With PBEsol on HSE06 geometries, we obtain for the O-vacancy pair (OP–VGa) in gallium(III) phosphide (charge -1, spin 1/2, about C1 symmetry, nucleus: P with 4 Ga at 2.36 to 2.41 Å, 3.97 Å from the atom with the most spin) a net spin on the atom (in its Voronoi cell) of 0.040 electrons. Calculations on the F-Sn pair (FO–SnHf) in monoclinic hafnium dioxide (charge 0, spin 1/2, on the O site with 3 Hf at a mean 2.08 Å, about C1 symmetry, nucleus: Sn with 5 O at 2.05 to 2.32 Å and 1 F at 2.34 Å, part of the defect and with the most spin) with DD-PBE0 on HSE06 geometries (remark: this charge is never the stable one) yield a net spin on the atom (in its Voronoi cell) of 0.415 electrons. With r²SCAN on HSE06 geometries, we obtain for Ag on C's site in C (Fd-3m) (charge +1, spin 1, about C3v symmetry, nucleus: C with 4 C at 1.53 to 1.55 Å, 2.29 Å from the atom with the most spin, mean of 3 alike) a net spin on the atom (in its Voronoi cell) of 0.028 electrons. With r²SCAN on HSE06 geometries, we obtain for O on As's site next to Se on As's site in zinc-blende GaAs (F-43m) (charge +1, spin 1/2, about Cs symmetry, nucleus: As with 4 Ga at 2.43 to 2.46 Å, 6.32 Å from the atom with the most spin) (remark: this charge is never the stable one) a net spin on the atom (in its Voronoi cell) of 0.013 electrons. With PBEsol on HSE06 geometries, we obtain for the Al-H pair (Al_Hf–H_i) in ordered Hf0.5Zr0.5O2 (Pc) (polar orthorhombic phase, Hf and Zr in alternate (001) planes, charge +1, spin 1/2, about C1 symmetry, nucleus: Hf with 7 O at 2.08 to 2.22 Å, 2.13 Å from the atom with the most spin) (remark: a lower, rearranged state exists) a net spin on the atom (in its Voronoi cell) of -0.012 electrons. With PBEsol on HSE06 geometries, we obtain for a pair made of a F atom occupying a C lattice site and a vanadium atom occupying a Si lattice site in 4H-carborundum (4H polytype, charge -1, spin 3/2, on the hexagonal site of Si and the quasi-cubic site of C, about Cs symmetry, nucleus: Si with 4 C at 1.84 to 1.91 Å, 3.08 Å from the atom with the most spin, mean of 2 alike) a net spin on the atom (in its Voronoi cell) of 0.035 electrons. With PBEsol on HSE06 geometries, we obtain for the Y-vacancy pair (YAl–VAl) in aluminium nitride (charge -2, spin 1/2, about Cs symmetry, nucleus: Y with 4 N at 2.17 to 2.26 Å, part of the defect, 4.51 Å from the atom with the most spin) a net spin on the atom (in its Voronoi cell) of 0.003 electrons. Calculations on N on O's site next to Sn on In's site in bixbyite In2O3 (Ia-3) (charge +1, spin 1/2, on the In site with 6 O at a mean 2.18 Å, about C1 symmetry, nucleus: In with 5 O at 2.13 to 2.33 Å and 1 N at 2.22 Å, 2.22 Å from the atom with the most spin) with DD-PBE0 on HSE06 geometries yield a net spin on the atom (in its Voronoi cell) of -0.005 electrons. Calculations on a Cu atom occupying a La lattice site (CuLa) in hexagonal lanthanum(III) oxide (P-3m1) (charge -1, spin 1/2, about Cs symmetry, nucleus: La with 7 O at 2.35 to 2.77 Å, 3.31 Å from the atom with the most spin, mean of 2 alike) with r²SCAN on HSE06 geometries yield a net spin on the atom (in its Voronoi cell) of -0.001 electrons. With DD-PBE0 on HSE06 geometries, we obtain for S on O's site in monoclinic ZrO2 (P21/c) (charge +1, spin 1/2, on the O site with 3 Zr at a mean 2.09 Å, about C1 symmetry, nucleus: Zr with 6 O at 2.06 to 2.27 Å and 1 S at 2.45 Å, 2.45 Å from the atom with the most spin) (remark: this charge is never the stable one) a net spin on the atom (in its Voronoi cell) of 0.012 electrons. Calculations on Ga on Si's site next to Pt on Si's site in diamond cubic Si (Fd-3m) (charge 0, spin 1/2, about Cs symmetry, nucleus: Si with 4 Si at 2.35 to 2.36 Å, 5.99 Å from the atom with the most spin, mean of 2 alike) with DD-PBE0 on HSE06 geometries yield a net spin on the atom (in its Voronoi cell) of 0.019 electrons. Calculations on the La-La pair (LaAl–LaAl) in alpha-aluminium oxide (charge -1, spin 1/2, about C1 symmetry, nucleus: La with 9 O at 2.17 to 3.02 Å, part of the defect, 3.29 Å from the atom with the most spin) with DFT-HSE06 yield a net spin on the atom (in its Voronoi cell) of 0.258 electrons, a net s spin on the atom (in its PAW sphere) of 0.006 electrons, a net p spin on the atom (in its PAW sphere) of 0.018 electrons, a net d spin on the atom (in its PAW sphere) of 0.151 electrons and a net f spin on the atom (in its PAW sphere) of 0.038 electrons. Calculations on the Si-vacancy pair (SiB–VN) in h-boron nitride (P63/mmc) (at the measured lattice, charge -1, spin 1/2, about C2 symmetry, nucleus: Si with 2 N at 1.85 to 1.86 Å and 2 B at 1.96 to 1.97 Å, part of the defect and with the most spin) with r²SCAN on HSE06 geometries yield a net spin on the atom (in its Voronoi cell) of 0.374 electrons. With DFT-HSE06, we obtain for a substitutional Co impurity (CoGe) in germanium (at the measured lattice, charge -2, spin 3/2, about Td symmetry, nucleus: Co with 4 Ge at 2.35 to 2.36 Å, part of the defect and with the most spin) a net spin on the atom (in its Voronoi cell) of 2.437 electrons, a net s spin on the atom (in its PAW sphere) of 0.017 electrons, a net p spin on the atom (in its PAW sphere) of 0.087 electrons and a net d spin on the atom (in its PAW sphere) of 2.181 electrons. With DD-PBE0 on HSE06 geometries, we obtain for the Hf-P pair (HfGe–PGe) in α-quartz germanium oxide (P3121) (charge 0, spin 1/2, about C1 symmetry, nucleus: Hf with 5 O at 1.92 to 2.23 Å, part of the defect, 4.63 Å from the atom with the most spin) (remark: this charge is never the stable one) a net spin on the atom (in its Voronoi cell) of 0.004 electrons. Calculations on Re on Si's site in zinc-blende SiGe (F-43m) (an ordered alloy, charge 0, spin 1/2, about D2d symmetry, nucleus: Ge with 4 Si at 2.40 Å, 6.05 Å from the atom with the most spin, mean of 4 alike) with DD-PBE0 on HSE06 geometries yield a net spin on the atom (in its Voronoi cell) of -0.002 electrons. Calculations on the N-N pair (NO–NO) in cubic yttrium(III) oxide (charge +2, spin 1, about C2 symmetry, nucleus: Y with 5 O at 2.17 to 2.28 Å and 1 N at 2.56 Å, 2.56 Å from the atom with the most spin, mean of 4 alike) with DD-PBE0 on HSE06 geometries yield a net spin on the atom (in its Voronoi cell) of 0.026 electrons. Calculations on the C-Si pair (CN–SiN) in β-trisilicon tetranitride (charge -1, spin 1/2, on the N site with 3 Si at a mean 1.73 Å and the N site with 3 Si at a mean 1.73 Å, about C1 symmetry, nucleus: Si with 1 C at 1.95 Å and 3 Si at 2.11 to 2.19 Å, part of the defect, 2.11 Å from the atom with the most spin) with DD-PBE0 on HSE06 geometries (remark: this charge is never the stable one) yield a net spin on the atom (in its Voronoi cell) of 0.179 electrons. With PBEsol on HSE06 geometries, we obtain for the Ge-Zn pair (GeGa–ZnGa) in monoclinic gallia (charge +1, spin 1/2, on the Ga site with 4 O at a mean 1.84 Å and the Ga site with 4 O at a mean 1.84 Å, about C1 symmetry, nucleus: Ga with 6 O at 1.93 to 2.07 Å, 2.03 Å from the atom with the most spin) a net spin on the atom (in its Voronoi cell) of -0.004 electrons. Calculations on F on O's site next to a vacancy of Hf in HfSiO4 (I41/amd) (charge 0, spin 1/2, about C1 symmetry, nucleus: F with 1 Si at 1.62 Å and 1 Hf at 2.46 Å, part of the defect, 3.14 Å from the atom with the most spin) with r²SCAN on HSE06 geometries (remark: this charge is never the stable one) yield a net spin on the atom (in its Voronoi cell) of 0.000 electrons.